Calculated properties

Ga2Rh2Ca in I4/mmm; r2SCAN meta-GGA; real part of the dielectric constant at a wavelength of 633 nm -2.7; imaginary part of the dielectric constant at a wavelength of 633 nm 18